DFT results

formula; symmetry; system; theory; remark; result
MgCuSn; F-43m; -; PBE; -; "density of states within about 0.2 eV of the Fermi level 0.351 states/eV per atom; mean Fermi velocity 9.775 10⁵ m/s"
AgGaO2 (silver gallium oxide); I-42d; -; PBEsol; doubtful; density of states within about 0.2 eV of the Fermi level 0.039 states/eV per atom
FeNiB2; Pmn21; (100) surface, 9.2 Å film; RPBE; doubtful; density of states within about 0.2 eV of the Fermi level 0.488 states/eV per atom
FeB-type TiSi; Pnma; (010) surface, 5.5 Å film; PBEsol; -; density of states within about 0.2 eV of the Fermi level 0.622 states/eV per atom
L11 CuNi (10-10); -; 4.3 Å film; optB88-vdW; -; density of states within about 0.2 eV of the Fermi level 1.346 states/eV per atom
TiNiSi2 (titanium nickel silicide); Pmn21; (100) face, 7.6 Å film; vdW-DF-cx; -; density of states within about 0.2 eV of the Fermi level 0.469 states/eV per atom
CuRuBC (010); Amm2; 3.5 Å film; PBEsol; -; density of states within about 0.2 eV of the Fermi level 0.791 states/eV per atom
SbNbSe4; P2/m; -; PBE+D3(BJ); -; density of states within about 0.2 eV of the Fermi level 0.218 states/eV per atom
W2Mo intermetallic; Fmmm; (001) face, 6.7 Å film; PBE; -; density of states within about 0.2 eV of the Fermi level 0.949 states/eV per atom
W6Mo; R-3; (11-20) surface, 6.0 Å film; PW91; -; density of states within about 0.2 eV of the Fermi level 1.022 states/eV per atom
LiYGa4; P-6m2; (11-20) surface, 4.4 Å film; PBE; -; density of states within about 0.2 eV of the Fermi level 0.694 states/eV per atom
NiSb2 (nickel antimonide); Pnnm; -; LDA; -; density of states within about 0.2 eV of the Fermi level 0.419 states/eV per atom